{"compound": "interstitial H in amorphous In2O3 (in cells of 150 atoms)", "method": "HSE06 (relaxed in HSE06)", "remark": "a learned potential made the glass; not checked against measurements; some of its traps are shallow in r2SCAN, and may ionise in a larger cell", "standard deviation over sites of the energy as a hydroxyl beside two trapped electrons less that as a hydride (charge -1) [eV]": 0.62}